DFT results

AuCu2PS4(112) slab (I-42m) by r2SCAN+rVV10 → surface energy per unit area 0.48 J m-2
GaIr4Fe2Li(100) slab (P4/mmm) by r2SCAN meta-GGA → surface energy per unit area 2.30 J m-2
Sr2Ni2GeP (P21), (111) surface, no spin by r2SCAN meta-GGA → surface energy per unit area 1.06 J m-2
Pt2Ta8C7(0001) slab (R-3m) by r2SCAN meta-GGA → surface energy per unit area 1.27 J m-2
Ga2TaLi(111) slab (P4/mmm) by DFT (PBEsol) → surface energy per unit area 1.54 J m-2
Ga2Ni12MnSb(111) slab (I4/mmm) by r2SCAN meta-GGA → surface energy per unit area 1.76 J m-2
Cu2Ni2Nb(151) slab (Cmcm), nonmagnetic calculation by r2SCAN meta-GGA → surface energy per unit area 1.97 J m-2
CaCr6Te13O36 (P3), (10-11) surface by r2SCAN meta-GGA → surface energy per unit area 0.42 J m-2
TlLa15O24 (R-3), (40-41) surface by r2SCAN meta-GGA → surface energy per unit area 0.70 J m-2
TiVC2 (I41/amd), (001) surface by r2SCAN meta-GGA → surface energy per unit area 1.51 J m-2
orthorhombic CeBaO3(110) slab (Pnma) by r2SCAN meta-GGA → surface energy per unit area 0.83 J m-2
Ga2Al2GeSb2Te (P21212), (021) surface by r2SCAN+rVV10 → surface energy per unit area 0.75 J m-2
Ni5Ge3(001) slab (C2/c), nonmagnetic calculation by r2SCAN meta-GGA → surface energy per unit area 1.53 J m-2
Y4GaN3 (P63/mmc), (20-23) surface by r2SCAN meta-GGA → surface energy per unit area 1.50 J m-2
Ta8Ir8Sr15NaO48(01-12) slab (R3) by r2SCAN meta-GGA → surface energy per unit area 1.42 J m-2
Na2Si2Se5(111) slab (Cmcm) by r2SCAN+rVV10 → surface energy per unit area 0.24 J m-2
Sr4GeTe2(211) slab (I-42d) by r2SCAN+rVV10 (remark: may be polar) → surface energy per unit area 0.68 J m-2
PbZrO3 (P21/c), (100) surface by r2SCAN meta-GGA → surface energy per unit area 0.07 J m-2
CaSrBa2NaB3N6(11-1) slab (C2/m) by r2SCAN meta-GGA (remark: may be polar) → surface energy per unit area 1.09 J m-2
ScW2Mo (F-43m), (100) surface by r2SCAN meta-GGA → surface energy per unit area 2.60 J m-2
TiPr2N3(010) slab (C2/c) by r2SCAN meta-GGA → surface energy per unit area 1.11 J m-2
cubic perovskite NbSrO3(310) slab by r2SCAN+rVV10 → surface energy per unit area 1.59 J m-2
Ru3Mn2Si(110) slab (Immm) by r2SCAN meta-GGA → surface energy per unit area 2.67 J m-2
Ba4Sb2Te(111) slab (Cc) by r2SCAN+rVV10 (remark: may be polar) → surface energy per unit area 0.64 J m-2
Cu7Se4(101) slab (Pnma) by r2SCAN meta-GGA (remark: perhaps lowered by a distortion) → surface energy per unit area 0.19 J m-2
NaFeCO6Se(10-17) slab (R3) by r2SCAN+U+rVV10 → surface energy per unit area 0.46 J m-2
Tc2Mo2C3(10-11) slab (P63/mmc) by DFT (PBEsol) → surface energy per unit area 3.39 J m-2
RuBe8Ge7P16 (P-4), (201) surface by r2SCAN meta-GGA (remark: may be polar) → surface energy per unit area 1.24 J m-2
Ir2Rh5Ta4Hf2Sb7(-321) slab (P1) by r2SCAN meta-GGA (remark: may be polar) → surface energy per unit area 1.78 J m-2
AuTa3(13-41) slab (R-3m) by r2SCAN meta-GGA → surface energy per unit area 2.42 J m-2
TaHf2O2N(120) slab (Amm2) by r2SCAN meta-GGA → surface energy per unit area 2.03 J m-2
Ag2Rb3H4I4F5(100) slab (P-42m) by r2SCAN meta-GGA → surface energy per unit area 0.16 J m-2